According to r2SCAN+rVV10, Sn substituting for Si (site 1 of 3) in Ta5Si3 (Fmmm) (1 in 12) (remark: doubtful: it includes the strain energy of another functional's geometry) has a ΔE_sub of 1.62 eV.

At the DFT-HSE06 level, a Li_Pd center in Pd₃Mg₄ (R3̄) (1 of 12 replaced) shows a ΔE_sub of 1.39 eV.

According to DFT-PBEsol, a B_Al center in AlIn₇As₃Sb₅ (P3m1) (1 of 4 replaced) has a ΔE_sub of 3.10 eV.

According to DFT-r2SCAN, an As_N center (site 1 of 3) in TaLaMg₂N₄ (Pmn2₁) (1 of 16 replaced) has a ΔE_sub of 1.65 eV.

According to DFT-PBEsol, an In_Ga center (6-fold site) in Ga₃Ir₂Ba (Cmcm) (1 of 12 replaced) has a ΔE_sub of 0.74 eV.

At the mBEEF level, an Ag_Au center in AuKC₂ (P4/mmm) (1 of 8 replaced) (remark: doubtful: it includes the strain energy of another functional's geometry) shows a ΔE_sub of 0.77 eV.

According to PET-MAD-S 1.6 (machine-learned potential), a F_Cl center in NbCs₂ClI₅ (I4mm) (1 of 4 replaced) has a ΔE_sub of -1.82 eV.

At the DFT-HSE06 level, Se substituting for P in CaNi4AsP2 (P4/mmm) (1 in 8) shows a ΔE_sub of 0.24 eV.

At the DFT-PBEsol level, a Mg_Hf center in Hf₂Ge (I4/mcm) (1 of 16 replaced) shows a ΔE_sub of 1.75 eV.

According to PET-OMat-S (machine-learned potential), a Ti_Al center (next to 8 Al and 3 Mn) in γ2-Al₈Mn₅ (R3m) (1 of 16 replaced) has a ΔE_sub of -0.63 eV.

At the DFT-HSE06 level, a Se_Sb center in SnAuSb (P2₁3) (1 of 8 replaced) shows a ΔE_sub of -0.23 eV.

At the r2SCAN+rVV10 level, a S_O center (site 2 of 4) in Na₄GeO₄ (P1̄) (1 of 16 replaced) shows a ΔE_sub of 2.17 eV.

According to SOGGA, a Bi_Si center in Ca₂GeSiN₄ (I4̄) (1 of 4 replaced) (remark: doubtful: it includes the strain energy of another functional's geometry) has a ΔE_sub of 6.60 eV.

At the DFT-HSE06 level, a P_Te center (site 1 of 4) in Hg₃Cd₅Se₄Te₄ (Pm) (1 of 8 replaced) (remark: doubtful: it includes the strain energy of another functional's geometry) shows a ΔE_sub of 2.08 eV.

According to DFT-r2SCAN, a Ni_W center in δ-WN (P6̄m2) (1 of 18 replaced) has a ΔE_sub of -1.41 eV.

According to DFT-r2SCAN, Sn substituting for Al in InAlS2 (Ima2) (1 in 8) has a ΔE_sub of 3.14 eV.

At the DFT-HSE06 level, an As_Sb center (4-fold site) in Zn₇Ru₉Sb₈ (Fm3̄m) (1 of 8 replaced) shows a ΔE_sub of 0.16 eV.

According to HSE06+D3(BJ), a Nb_Hf center (site 1 of 2) in Ti₂Hf₂S₅Se₃ (P3m1) (1 of 8 replaced) (remark: doubtful: it includes the strain energy of another functional's geometry) has a ΔE_sub of 2.11 eV.

At the DFT-r2SCAN level, a Bi_Ti center in ordered inverse spinel TiMg₂O₄ (1 of 4 replaced) shows a ΔE_sub of 8.34 eV.

At the DFT-HSE06 level, a La_Sr center in Sn₄In₂PdSr₂ (I4/mmm) (1 of 8 replaced) shows a ΔE_sub of -0.69 eV.

According to DFT-HSE06, a Pb_In center in Ni3Sn-type InTi₃ (1 of 6 replaced) has a ΔE_sub of 0.16 eV.

At the DFT-PBEsol level, an In_Ge center in Ti₅GeSb₂ (C2/c) (1 of 4 replaced) shows a ΔE_sub of 1.77 eV.

According to DFT-HSE06, an In_Ag center (14-fold site) in Ag₃ScCa₂ (P4/mmm) (1 of 12 replaced) has a ΔE_sub of -0.30 eV.

According to DFT-r2SCAN, a Pd_Ag center (next to 8 Ag and 4 Al) in AlAg₃ (C2/c) (1 of 24 replaced) has a ΔE_sub of -0.97 eV.

According to DFT-PBEsol, a Cu_Ag center (next to 6 Ag and 6 Pt) in Ag₃Pt₂ (R3̄m) (1 of 21 replaced) has a ΔE_sub of -0.01 eV.

According to MACE-MPA-0+D3(BJ) (machine-learned potential), a Ge_Al center in NbTiAlO₆ (Cc) (1 of 4 replaced) has a ΔE_sub of 3.14 eV.

At the DFT-PBEsol level, a S_O center (site 3 of 4) in Bi₅Fe₂O₁₂ (P1̄) (1 of 24 replaced) (remark: not the ground state; doubtful: it relaxed to a cell whose proportions differ from the given one's by over 8%) shows a ΔE_sub of 2.49 eV.

At the DFT-HSE06 level, a Pd_Ni center in Heusler Ni₂MgSb (1 of 16 replaced) shows a ΔE_sub of -0.69 eV.

At the DFT (LDA) level, a Cu_Ag center (site 2 of 3) in InAgNi₂ (P6̄m2) (1 of 9 replaced) (remark: doubtful: it includes the strain energy of another functional's geometry) shows a ΔE_sub of 0.18 eV.

According to DFT-r2SCAN, Ga substituting for Zn in Cd3ZnS3Se (Cm) (1 in 4) has a ΔE_sub of 1.31 eV.

At the r2SCAN+rVV10 level, In substituting for Ge in CaNiGe (P4/nmm) (1 in 8) shows a ΔE_sub of 0.72 eV.

At the DFT (LDA) level, an Au_Cu center in Cu₃Co₂Ti₃ (P6̄2m) (1 of 9 replaced) (remark: doubtful: it includes the strain energy of another functional's geometry) shows a ΔE_sub of -0.76 eV.